DFT results

| Formula | Case | Functional | Remark | Result |
|---|---|---|---|---|
| bare TiN(100) | surface Ti atom (bonded to 5 N, and to O of the adsorbate; 0.1 Å below the adsorbate-free surface's top heavy atom) beside intact adsorbed HCOOH, coverage 0.86 per nm² | RPBE ΔSCF on r²SCAN+rVV10 geometries | its lab check passed, but had no case like this; at best metastable, as a reacted form is lower | Ti 2p3/2 core-level shift with respect to the substrate line 0.15 eV |
| clean (001) face of TiSi2 in the C54 structure | surface Ti atom (bonded to 8 Si, and to F of the adsorbate; 0.1 Å above the adsorbate-free surface's top heavy atom; one of 3 alike) beside reacted ClF3 (split into Cl (on Ti) and 3 × F (on Ti)), coverage 0.64 per nm² | r²SCAN ΔSCF on r²SCAN+rVV10 geometries | its lab check passed, but had no case like this; the thin slab distorts; the surface is metastable, as it has a lower form; other products may be lower | Ti 2p3/2 core-level shift with respect to the substrate line 1.20 eV; initial-state component of the Ti 2p3/2 binding energy shift with respect to the substrate line 1.36 eV; final-state contribution to the Ti 2p3/2 core-level shift relative to the substrate peak -0.16 eV |